Relaxed structures from a DFT study of Sc on Zn's site in MgZn7Se8 (F-43m)

They can include metastable forms and reference structures, such as a clean host or a free molecule. Learned potentials proposed many of the starting structures, and made any amorphous part.

A periodic cell (Mg4ScSe32Zn27, charge +1), relaxed in DD-RSH-CAM:
64
Lattice="0 11.4043 0 -11.4043 0 0 0 0 11.4043" pbc="T T T"
Zn -2.847 8.558 0.002
Se -4.269 1.415 1.415
Se -9.955 1.45 1.445
Se -7.149 4.254 1.437
Se -1.415 4.267 1.411
Se -9.989 7.135 1.414
Se -4.253 7.152 1.444
Se -7.137 9.988 1.41
Se -1.447 9.958 1.441
Zn -5.736 2.801 2.8
Zn -0.001 2.842 2.844
Zn -8.604 5.667 2.799
Zn -2.806 5.724 2.8
Zn -5.682 8.599 2.801
Zn -0.008 8.557 2.842
Zn -8.563 11.403 2.842
Zn -2.847 11.396 2.843
Se -7.155 1.442 4.247
Se -9.96 4.248 4.249
Se -4.224 4.217 4.219
Se -7.188 7.18 4.219
Se -1.449 7.151 4.248
Se -4.253 9.954 4.249
Se -1.419 1.416 4.264
Se -9.989 9.985 4.263
Mg -5.699 0.002 5.694
Zn 0.001 0 5.699
Zn -8.596 2.805 5.674
Zn -2.804 2.801 5.732
Mg -11.402 5.705 5.694
Sc -5.689 5.716 5.684
Zn -8.604 8.6 5.73
Zn -2.805 8.598 5.677
Se -9.984 1.419 7.132
Se -1.441 4.255 7.144
Se -9.961 7.151 7.149
Se -7.149 9.961 7.144
Se -1.416 9.988 7.132
Se -4.253 1.443 7.15
Se -7.167 4.236 7.162
Se -4.224 7.179 7.184
Zn -5.678 2.808 8.593
Zn -0.003 2.844 8.554
Zn -8.598 5.725 8.591
Zn -2.803 5.667 8.6
Zn -5.737 8.599 8.599
Zn -0.001 8.556 8.557
Zn -8.558 11.399 8.554
Zn -2.848 11.403 8.557
Se -1.45 1.449 9.949
Se -9.954 9.953 9.95
Se -7.136 1.42 9.979
Se -4.252 4.249 9.958
Se -9.984 4.268 9.979
Se -7.155 7.15 9.956
Se -1.419 7.135 9.984
Se -4.27 9.985 9.983
Mg -11.401 0.003 11.396
Zn -5.703 0 11.399
Zn -8.559 2.845 11.402
Zn -2.847 2.841 11.402
Mg -5.699 5.705 11.397
Zn 0.001 5.701 11.399
Zn -8.562 8.555 11.4

A periodic cell (Mg4ScSe32Zn27, charge -1), relaxed in DD-RSH-CAM:
64
Lattice="0 11.4043 0 -11.4043 0 0 0 0 11.4043" pbc="T T T"
Zn -8.684 8.526 0.05
Zn -11.393 5.783 0.057
Se -4.23 1.357 1.347
Se -10.004 1.422 1.438
Se -7.128 4.185 1.367
Se -1.458 4.281 1.378
Se -1.449 9.924 1.421
Se -7.178 9.987 1.383
Se -9.906 7.029 1.498
Se -4.273 7.162 1.454
Zn -5.698 2.747 2.752
Zn -0.091 2.817 2.808
Zn -2.824 5.709 2.824
Zn -11.365 8.477 2.767
Zn -5.687 8.656 2.797
Zn -8.603 11.369 2.849
Zn -2.834 11.37 2.828
Zn -7.901 5.056 3.524
Se -7.135 1.374 4.191
Se -4.208 4.172 4.184
Se -10.168 4.259 4.181
Se -1.479 7.181 4.236
Se -7.183 7.381 4.237
Se -1.454 1.385 4.27
Se -10.064 9.991 4.26
Se -4.248 9.987 4.255
Zn -8.157 3.307 5.347
Sc -5.982 5.513 5.562
Zn -11.36 0.076 5.745
Zn -2.813 2.82 5.715
Mg -0.043 5.722 5.687
Zn -2.872 8.56 5.693
Zn -8.638 8.658 5.737
Mg -5.728 11.398 5.71
Se -9.862 1.557 6.984
Se -4.33 7.097 7.076
Se -1.431 9.994 7.102
Se -4.272 1.452 7.16
Se -1.466 4.26 7.156
Se -9.977 7.154 7.153
Se -7.185 9.991 7.181
Se -7.167 4.236 7.451
Zn -8.65 0.076 8.494
Zn -11.349 2.808 8.461
Zn -2.882 5.702 8.533
Zn -5.749 8.532 8.528
Zn -0.039 8.564 8.547
Zn -2.859 11.387 8.539
Zn -5.661 2.766 8.7
Zn -8.66 5.753 8.688
Se -1.44 1.453 9.893
Se -9.979 9.967 9.918
Se -4.296 9.95 9.938
Se -7.183 1.382 10.007
Se -10.071 4.266 10.007
Se -4.245 4.274 9.984
Se -1.456 7.126 9.957
Se -7.191 7.201 9.991
Zn -8.621 2.842 11.396
Zn -2.83 2.843 11.364
Mg -5.735 5.726 11.402
Zn -2.87 8.546 11.384
Zn -5.732 11.361 11.377
Mg -0.033 11.393 11.367

A periodic cell (Mg4ScSe32Zn27, net moment 1 μB), relaxed in DD-RSH-CAM:
64
Lattice="0 11.4043 0 -11.4043 0 0 0 0 11.4043" pbc="T T T"
Zn -8.553 2.849 0.002
Zn -2.853 8.552 0.003
Se -9.953 1.447 1.443
Se -4.27 1.412 1.408
Se -7.15 4.255 1.444
Se -1.405 4.262 1.399
Se -9.998 7.138 1.401
Se -4.253 7.152 1.45
Se -7.134 9.989 1.408
Se -1.449 9.96 1.439
Zn -8.554 0 2.846
Zn -5.705 2.823 2.819
Zn -0.001 2.842 2.843
Zn -8.594 5.7 2.81
Zn -2.81 5.697 2.807
Zn -5.711 8.573 2.826
Zn -0.008 8.556 2.841
Zn -2.855 11.395 2.845
Se -7.154 1.451 4.247
Se -9.961 4.246 4.242
Se -4.171 4.188 4.18
Se -7.236 7.206 4.191
Se -1.447 7.154 4.244
Se -4.254 9.95 4.247
Se -1.409 1.403 4.259
Se -9.997 9.997 4.259
Mg -5.699 0.004 5.694
Zn 0.001 -0.001 5.695
Zn -8.597 2.812 5.699
Zn -2.812 2.813 5.696
Mg -11.399 5.704 5.694
Sc -5.692 5.702 5.697
Zn -8.593 8.589 5.698
Zn -2.81 8.592 5.7
Se -9.997 1.405 7.135
Se -4.253 1.453 7.147
Se -1.444 4.252 7.146
Se -7.149 9.955 7.142
Se -1.404 10 7.135
Se -7.234 4.191 7.207
Se -9.96 7.156 7.152
Se -4.17 7.219 7.211
Zn -2.854 0.002 8.549
Zn -8.552 11.397 8.548
Zn -5.708 2.824 8.576
Zn -0.007 2.846 8.55
Zn -8.596 5.699 8.587
Zn -2.812 5.702 8.586
Zn -5.705 8.579 8.576
Zn 0 8.555 8.555
Se -1.454 1.448 9.95
Se -4.253 4.252 9.947
Se -7.154 7.15 9.948
Se -7.136 1.413 9.986
Se -9.997 4.261 9.992
Se -1.407 7.138 9.995
Se -9.952 9.955 9.951
Se -4.27 9.99 9.986
Mg -11.402 0.003 11.394
Zn -2.855 2.848 11.396
Mg -5.699 5.705 11.399
Zn 0.001 5.7 11.399
Zn -8.555 8.551 11.398
Zn -5.704 11.402 11.4
